Calculated properties

When gaseous Sb(vinyl)2⁻ (singlet, anion of: divinylantimony) is calculated with ωB97X-D3(BJ), the Sb partial atomic charge (Hirshfeld) is -0.27 e and the Hirshfeld charge on each vinyl ligand is -0.37 e. When gaseous Sb(SH)⁻ (doublet, anion of: (sulfanyl)antimony) is calculated with ωB97X-D3(BJ), the Sb partial atomic charge (Hirshfeld) is -0.66 e, the SH group Hirshfeld charge is -0.34 e, the integrated spin density on the Sb atom (Hirshfeld partitioning) is 0.91 and the Hirshfeld spin population on the sulfanyl ligand is 0.10. We ran ωB97X-D3(BJ) on gaseous SbH2(iPr)⁻ (doublet, anion of: dihydrido(isopropyl)antimony) (remark: the ion is at best metastable) and found that its Sb partial atomic charge (Hirshfeld) is -0.31 e, its minimum Hirshfeld atomic charge among terminal H atoms on the central Sb is -0.18 e, its highest Hirshfeld charge on a terminal H atom bonded to the central Sb is -0.11 e, its Hirshfeld charge q(iPr) is -0.40 e, its integrated spin density on the Sb atom (Hirshfeld partitioning) is 0.54 and its minimum Hirshfeld spin population on a terminal H atom bonded to the central Sb is 0.02. We ran ωB97X-D3(BJ) on gaseous Sb(SiH3) (name: (silyl)antimony) and found that its Sb partial atomic charge (Hirshfeld) is 0.04 e, its total charge of the silyl moiety in the Hirshfeld scheme is -0.04 e, its integrated spin density on the Sb atom (Hirshfeld partitioning) is 1.83 and its SiH3 group spin population (Hirshfeld) is 0.17. When gaseous SbH2Ph⁺ (doublet, cation of: dihydrido(phenyl)antimony) is calculated with ωB97X-D3(BJ), the Sb partial atomic charge (Hirshfeld) is 0.63 e, the charge from Hirshfeld population analysis on each terminal H bound to the central Sb is 0.04 e, the Hirshfeld charge on the phenyl ligand is 0.29 e, the integrated spin density on the Sb atom (Hirshfeld partitioning) is 0.64, the Hirshfeld ρ_s per terminal H at the central Sb is 0.05 and the Hirshfeld spin population on the phenyl ligand is 0.26. When gaseous SbMe2(NCO) (name: (isocyanato)dimethylantimony) is calculated with ωB97X-D3(BJ), the Sb partial atomic charge (Hirshfeld) is 0.44 e, the Hirshfeld group charge of each methyl ligand is -0.07 e and the Hirshfeld charge on the isocyanato ligand is -0.30 e. We ran ωB97X-D3(BJ) on gaseous SbCl5⁻ (doublet, anion of: antimony pentachloride) and found that its Sb partial atomic charge (Hirshfeld) is 0.43 e, its minimum Hirshfeld charge on a single Cl atom is -0.31 e, its most positive chlorine Hirshfeld atomic charge is -0.20 e, its integrated spin density on the Sb atom (Hirshfeld partitioning) is 0.30, its minimum Cl atomic spin population (Hirshfeld) is 0.02 and its maximum Hirshfeld spin population ρ_s(Cl) is 0.17. When gaseous Sb(SiH3)2⁺ (singlet, cation of: bis(silyl)antimony) is calculated with ωB97X-D3(BJ), the Sb partial atomic charge (Hirshfeld) is 0.55 e and the Hirshfeld charge on each silyl ligand is 0.22 e. We ran ωB97X-D3(BJ) on gaseous SbCl2Br⁻ (doublet, anion of: bromodichloroantimony) and found that its Sb partial atomic charge (Hirshfeld) is 0.20 e, its minimum Hirshfeld charge on a single Cl atom is -0.45 e, its most positive chlorine Hirshfeld atomic charge is -0.27 e, its Br partial atomic charge (Hirshfeld) is -0.49 e, its integrated spin density on the Sb atom (Hirshfeld partitioning) is 0.82 and its minimum Cl atomic spin population (Hirshfeld) is 0.05. When gaseous Sb(OMe)3⁻ (doublet, anion of: trimethoxoantimony) is calculated with ωB97X-D3(BJ), the Sb partial atomic charge (Hirshfeld) is 0.24 e, the min. Hirshfeld charge, single OCH3 ligand is -0.46 e, the max. Hirshfeld charge per OMe ligand is -0.33 e, the integrated spin density on the Sb atom (Hirshfeld partitioning) is 0.75, the minimum spin population on one MeO ligand (Hirshfeld) is 0.06 and the maximum Hirshfeld spin population on a single methoxide ligand is 0.10. When gaseous SbH3⁺ (doublet, cation of: antimony trihydride) is calculated with ωB97X-D3(BJ), the Sb partial atomic charge (Hirshfeld) is 0.79 e, the charge on each hydrogen atom by Hirshfeld partitioning is 0.07 e, the integrated spin density on the Sb atom (Hirshfeld partitioning) is 0.84 and the integrated spin density on each H atom (Hirshfeld partitioning) is 0.05. When gaseous SbF2⁺ (singlet, cation of: antimony difluoride) is calculated with ωB97X-D3(BJ), the Sb partial atomic charge (Hirshfeld) is 1.27 e and the charge on each fluorine atom by Hirshfeld partitioning is -0.14 e.